Q: What does RPBE ΔSCF on r2SCAN+rVV10 geometries give for a surface Ti atom (bonded to 5 N, and to F of the adsorbate; 0.1 Å below the adsorbate-free surface's top heavy atom; one of 2 alike) beside reacted octafluorocyclobutane (split into C4F6 (on Ti) and 2 × F (on Ti)) on clean (100)-oriented TiN surface (coverage 0.86 per nm²) (remark: its lab check passed, but had no case like this; other products may be lower)?
A: The core-level Ti 2p3/2 binding-energy shift (relative to the substrate's own line) is 0.10 eV.

Q: What does PBEsol ΔSCF on r2SCAN+rVV10 geometries give for a surface Ti atom (bonded to 8 Si, and to N of the adsorbate; level with the adsorbate-free surface's top heavy atom) beside intact adsorbed NF3 on clean C54 TiSi2(001) surface (coverage 0.64 per nm²) (remark: its lab check passed, but had no case like this; the thin slab distorts; the surface is metastable, as it has a lower form; at best metastable, as a reacted form is lower)?
A: The core-level Ti 2p3/2 binding-energy shift (relative to the substrate's own line) is 0.39 eV.